{"formula": "Sr2Bi2Se7", "sg": "Imma", "xc": "HISS", "theoretical band-gap energy [eV]": 0.00}
{"formula": "Ca2Ge4AsP3", "sg": "#6", "xc": "HSE", "theoretical band-gap energy [eV]": 0.00}
{"formula": "CdAu2GeSe2Te2", "sg": "#5", "xc": "optB86b-vdW", "theoretical band-gap energy [eV]": 0.34}
{"formula": "InCu2Rh", "sg": "#123", "case": "+2.4% [001] uniaxial strain", "xc": "r2SCAN+D3(BJ)-ATM+SOC", "theoretical band-gap energy [eV]": 0.00}
{"formula": "In3CuY", "sg": "#107", "xc": "GGA-PBEsol", "theoretical band-gap energy [eV]": 0.00}
{"formula": "Zr2CO", "sg": "R-3m", "case": "at 4 GPa", "xc": "r2SCAN+rVV10", "theoretical band-gap energy [eV]": 0.00}
{"formula": "ScInGa2N4", "sg": "P3m1", "xc": "CAM-B3LYP", "theoretical band-gap energy [eV]": 5.19}
{"formula": "Lu4Ca3O9", "sg": "#155", "xc": "HSE", "theoretical band-gap energy [eV]": 5.09}
{"formula": "SnTa2Mg", "sg": "#123", "xc": "HSE", "theoretical band-gap energy [eV]": 0.00}
{"formula": "KGeH3", "sg": "R3m", "xc": "QSGW", "theoretical band-gap energy [eV]": 3.73}
{"formula": "NiIr", "sg": "#59", "xc": "LDA", "theoretical band-gap energy [eV]": 0.00}
{"formula": "Ga4SrBaO8", "sg": "#162", "xc": "GW (G₀W₀@r2SCAN)", "theoretical band-gap energy [eV]": 5.10}
{"formula": "ZnMgLi2H6", "sg": "#146", "case": "at 6 GPa", "xc": "r2SCAN+D4", "theoretical band-gap energy [eV]": 3.22}
{"formula": "In2RuLi", "sg": "#225", "xc": "HSE", "theoretical band-gap energy [eV]": 0.00}
{"formula": "Bi2Te2Se", "sg": "#71", "xc": "HISS", "theoretical band-gap energy [eV]": 0.62, "measured": "Bi2Te2Se (R-3m): band gap 0.3 eV (n-type)"}
{"formula": "ordered Zn0.5Hg0.5S", "sg": "#122", "xc": "evGW0@r2SCAN", "theoretical band-gap energy [eV]": 1.69}